DFT results

Ir8Ni3 in C2/m, (100) surface, 8.1 Å film by DFT (r2SCAN) → surface energy γ 3.16 J/m2